Calculated properties

| compound | space group | case | experiment | method | remark | result |
|---|---|---|---|---|---|---|
| (010) Zn$_5$Pd$_6$Hf surface | Cmmm, #65 | 12.0 Å film | - | rev-vdW-DF2 | - | electron work function 4.6 eV |
| Li$_2$TeO$_4$ (lithium tellurate) | P4$_1$22, #91 | - | - | MACE-MPA-0+D3(BJ) (machine-learned potential) | - | formation energy from the elements -1.8 eV per atom |
| Ga$_5$Au$_2$ | - | (001)-oriented film, about 10 Å thick (on the ordered crystal's own axes), with Ag for the outermost Au | - | r2SCAN meta-GGA | - | electron work function 4.3 eV |
| Mn2CoIn | F-43m | - | - | PBEsol+DMFT | - | largest paramagnetic-state d-shell local moment at long times 3.274 μB; largest instantaneous d-shell magnetic moment 3.494 μB |
| (001) NiY$_5$Se$_4$ surface | I4/m, #87 | 11.4 Å film | - | r2SCAN meta-GGA | - | electron work function 3.1 eV |
| (001) AgV$_4$Te$_8$ surface | F$\bar{4}$3m, #216 | 16.3 Å film | - | HSE06 hybrid DFT | - | theoretical electronic band gap 0.0 eV |
| (110) Pd$_3$Co surface | P4/mmm, #123 | 5.7 Å film | - | SevenNet-l3i5 (machine-learned potential) | - | surface energy σ 1.4 J m⁻² |
| Ta2Cr2MoFe | C2/m | - | - | r2SCAN meta-GGA | doubtful | formation energy referenced to the R$\bar{3}$m phases of Ta$_2$Cr$_3$Fe and Ta$_2$Mo$_3$Fe 15.26 meV/atom |
| Au2AgInSb | P3m1 | neutral Ag-on-Sb antisite, 30-atom cell, from the pure elements | - | OFR2 | doubtful: it includes the strain energy of another functional's geometry | E$_f$ 0.3 eV |
| Nb$_3$CaO$_8$ | P1, #1 | point defect Zr$_{\mathrm{Nb}}$ (site 3 of 3), 1 in 9 | - | r2SCAN meta-GGA | - | lattice parameter a 3.931 Å; lattice parameter b 6.857 Å; lattice constant c 6.975 Å; mean dopant-site bond length (CN = 6) 2.116 Å; relative variation of the volume per atom 0.607 % |
| (001) CuSr$_2$P$_2$O$_8$ surface | C2/m, #12 | 18.8 Å film | - | optB88-vdW | not the ground state | net spin moment 0.1 Bohr magnetons per atom |
| Rh$_5$LaSrAs$_2$ | P4/mmm, #123 | - | - | vdW-DF-cx | - | average DOS within approximately ±0.4 eV of the Fermi level 0.513 states/eV per atom |
| (010) Sn$_3$Si$_6$C surface | Imm2, #44 | 5.9 Å film | - | DFT (PBEsol) | - | surface energy σ 1.0 J m⁻² |
| Zn$_9$Sc$_2$Ca | C2/m, #12 | point defect Al$_{\mathrm{Zn}}$ (site 2 of 3), 1 in 27 | - | PET-OMat-S (machine-learned potential) | - | substitution energy E$_{sub}$ 0.0 eV |
| AgNCO | R-3 | neutral C vacancy, 24-atom cell | - | DFT (PBEsol) | - | net spin magnetic moment per cell 2 μB; largest local spin magnetic moment μ$_{spin}$ 0.471 μB |
| Co$_4$FeGe | - | (100)-oriented film, about 15 Å thick (on the ordered crystal's own axes), with Pt for the outermost Co | - | DFT (PBEsol) | - | net spin moment 1.1 Bohr magnetons per atom |
| Y4TeSe2 | R-3m | neutral Se interstitial, 28-atom cell, from the pure elements | - | BLYP | doubtful: it includes the strain energy of another functional's geometry | E$_f$ -2.7 eV |
| Ga5As3Se3 | Pmm2 | S substituting for As (site 1 of 2), 1 in 12 | undoped Ga2.5As1.5Se1.5 (alloy, sphalerite, F-43m): band gap 1.6 eV (conductivity and Hall vs temperature) | r2SCAN+D3(BJ)-ATM | - | theoretical maximum bandgap in the neighbourhood of the Fermi energy 0.792 eV; theoretical gap between the highest occupied and lowest unoccupied levels 0.000 eV |
| GaMg$_3$ | Pmmn, #59 | neutral point defect V$_{\mathrm{Ga}}$, 32-atom cell | - | HSE06 hybrid DFT | - | average DOS within approximately ±0.4 eV of the Fermi level 0.329 states/eV per atom |
| monoclinic Y2O3 | C2/m | (001) surface, 5.6 Å film | bulk Y2O3 (cubic, Ia-3): band gap 5.6 eV | HISS | - | theoretical E$_g$ (direct) 2.949 eV |
| Al$_3$Ga$_2$Zr | - | (001)-oriented film, about 12 Å thick (on the ordered crystal's own axes), with In for the outermost Al | - | HSE06 hybrid DFT | - | average DOS within approximately ±0.2 eV of the Fermi level 0.261 states/eV per atom |
| (110) Zn$_2$IrTi surface | F$\bar{4}$3m, #216 | 10.8 Å film | - | optB88-vdW | doubtful: the cell's symmetry or starting geometry may have kept it from a lower structure | average DOS within approximately ±0.2 eV of the Fermi level 0.757 states/eV per atom |
| CaBi2O6 | P-31m | La substituting for Ca, 1 in 6 | - | HSE06 hybrid DFT | - | theoretical maximum bandgap in the neighbourhood of the Fermi energy 2.410 eV; theoretical gap between the highest occupied and lowest unoccupied levels 0.000 eV |
| SnCdPb$_2$Te$_4$ | P4mm, #99 | point defect P$_{\mathrm{Te}}$ (next to 1 Cd, 1 Pb and 4 Sn), 1 in 16 | - | HSE06 hybrid DFT | - | average DOS within approximately ±0.4 eV of the Fermi level 0.214 states/eV per atom |
| Ta3GeN | Cmcm | Bi substituting for Ge, 1 in 6 | - | DFT (PBEsol) | - | average DOS within approximately ±0.4 eV of the Fermi level 0.443 states/eV per atom |
| PdRh$_4$ | Immm, #71 | - | - | r2SCAN+D3(BJ) | - | formation energy from the elements 0.1 eV per atom |
| (100)-oriented Cd1 F6 K2 Na1 surface | I4/m | d_slab = 12.0 Å | - | r2SCAN meta-GGA | - | theoretical electronic band gap 0.0 eV |
| Sc$_3$SiN | - | (100)-oriented film, about 9 Å thick (on the ordered crystal's own axes) | - | r2SCAN meta-GGA | - | electron work function 2.6 eV |
| Pt$_5$LaSb | P$\bar{1}$, #2 | - | - | DFT (PBEsol) | - | average DOS within approximately ±0.4 eV of the Fermi level 0.533 states/eV per atom |
| InAu$_6$ | P4/mmm, #123 | point defect Ga$_{\mathrm{In}}$, 1 in 4 | - | HISS | doubtful | average DOS within approximately ±0.4 eV of the Fermi level 0.257 states/eV per atom |
| (010) PtK$_2$Sb$_2$ surface | Cmcm, #63 | 14.5 Å film | - | HSE06 hybrid DFT | - | theoretical E$_g$ (direct) 1.139 eV |
| CsRbAuP | Ama2 | - | - | DFT-LDA | doubtful: it includes the strain energy of another functional's geometry | formation energy from the elements -0.5 eV per atom |